| Compound | Space group | Method | Result |
|---|---|---|---|
| C2H8NNaO6P2 | P-1, No. 2 | r2SCAN+rVV10 | hole density of states mass 4.6 m_e; effective density of valence states at 300 K 2.5e+20 per cm³; distance to the next valence band 0.04 eV |
| Pd2ZrTe3 | P21/m | r2SCAN+rVV10 | permittivity at 633 nm (ε1) 8.2; permittivity at 633 nm (ε2) 6.5 |
| Mg3HfPt2 | Pmc21, No. 26 | r²SCAN | states at the Fermi level per eV per atom of its element (Hf 5d) 1.11; states at the Fermi level per eV per atom of its element (Pt 5d) 0.15 |
| Y2ScGaN | P4/mmm, No. 123 | r²SCAN | unscreened plasma energy of free electrons 3.13 eV; least unscreened plasma energy over polarisations 3.07 eV; lowest plasmon 0.67 eV; interband onset 0.82 eV; width of clear window above plasmon 0.16 eV; sunlight absorbed by an opaque piece 51 % |
| CaCdSi2O6 | P-1, No. 2 | r²SCAN | hole mass (at 26° from a) 2.3 m_e; hole mass (at 17° from [1−11]) 7.7 m_e; hole mass (at 24° from the normal to the ac plane) 11 m_e |
| Hf2InAl | P4/mmm, No. 123 | r²SCAN | interband ε2 (3 eV) 15; interband ε2 (5 eV) 11 |
| Mg2ZnNpO6 | R3, No. 146 | r2SCAN+U | electrons per atom (filled shells, O 2p) 4.9; band centre from the valence band top (filled shells, O 2p) -2.30 eV |
| CaMgCu2Ga2 | P-3m1 | r²SCAN | colour CIELAB (L*) 78; colour CIELAB (a*) 16; colour CIELAB (b*) -3; colour CIELAB (C*) 16 |